Task: estimate the r2SCAN meta-GGA result for dolerophanite (Cu2O(SO4)).
Answer: calculated density 4.17 g/cm3, energy relative to the most stable decomposition products 14 meV per atom and cohesion energy 4.21 eV per atom
Experiment gives Cu2O(SO4) (C2/m) a density of 4.171 g/cm³ (dolerophanite, 298 K, X-ray diffraction).

Q: What does r2SCAN+U give for spinel Co2GeO4?
A: The spin polarisation of the current along its most favourable direction is 0.0 %, the max. AM spin splitting is 0.00 eV and the mean altermagnetic spin-splitting energy ⟨ΔE⟩ is 0.000 eV.

Task: estimate the r2SCAN meta-GGA result for CaBeC (P4/nmm).
Answer: magnetic moment per atom 0.00 μ_B/atom

Q: What does r2SCAN+U give for NaCr2O4 (Pnma)?
A: The maximum atomic magnetic moment μ_max is 2.19 μ_B, the Js is 0.85 T, the spin polarization ratio at the Fermi energy (absolute value) is 100 % and the min(E_non-FM) − EFM is 13 meV per magnetic atom.

Q: What does r2SCAN meta-GGA give for La3W2N7 (Fmm2)?
A: The enthalpy of formation is -1.30 eV per atom.

Task: estimate the r2SCAN meta-GGA result for SrRuO4 (Cmc2_1).
Answer: magnetic moment per atom 0.00 μ_B/atom

Task: estimate the r2SCAN meta-GGA result for TlCdF3 (R3m).
Answer: magnetic moment per atom 0.00 μ_B/atom

Task: estimate the r2SCAN meta-GGA result for ThSe2S (Pnma).
Answer: magnetic moment per atom 0.00 μ_B/atom

Task: estimate the r2SCAN+rVV10 result for Sn2P2S6 (C2/m).
Answer: enthalpy of formation -0.38 eV per atom

Task: estimate the r2SCAN+U result for FeCrO3 (Cmc2_1).
Answer: calculated density 4.94 g/cm3 and energy relative to the most stable decomposition products 48 meV per atom
Measurements on FeCrO3 (R-3c) find a density of 5 g/cm³.

Task: estimate the DFT (PBE) result for TlOF (Fddd).
Answer: magnetic moment per atom 0.00 μ_B/atom

Q: What does DFT (PBE) give for LuAsO4 (I41/amd)?
A: The calculated density is 6.67 g/cm3, the energy relative to the most stable decomposition products is -158 meV per atom and the cohesion energy is 5.59 eV per atom.

Q: What does r2SCAN meta-GGA give for LaSbOSe2 (P-42m)?
A: The enthalpy of formation is -1.86 eV per atom.

Task: estimate the the learned potential PET-MAD, at its own relaxed structure and not DFT's result for Tl2HgF6 (P4/mmm).
Answer: V_atom (MLIP) 19.43 Å3/atom, formation energy calculated with a machine-learned force field (MLFF) -1.814 eV per atom and energy relative to competing phases (MLIP) 15 meV per atom

Q: What does r2SCAN meta-GGA give for CuO (Cccm)?
A: The max. AM spin splitting is 0.59 eV, the mean altermagnetic spin-splitting energy ⟨ΔE⟩ is 0.166 eV and the stabilization energy of the best altermagnetic state over the best non-altermagnetic state is 6.1 meV per magnetic atom.

Q: What does r2SCAN+U give for CrNbO4 (I4_1md)?
A: The enthalpy of formation is -2.75 eV per atom.